First-principles data

C-type Dy₂O₃ / r2SCAN / average linear TEC at T = 1000 K 7.8 ppm/°C / average linear TEC at T = 1300 K 7.9 ppm/°C
BaPtSi (P213) / r2SCAN / average linear TEC at T = 100 K 5.8 ppm/°C / average linear TEC at T = 200 K 7.9 ppm/°C / average linear TEC at T = 300 K 8.6 ppm/°C / average linear TEC at T = 400 K 8.9 ppm/°C / average linear TEC at T = 500 K 9.0 ppm/°C / average linear TEC at T = 700 K 9.2 ppm/°C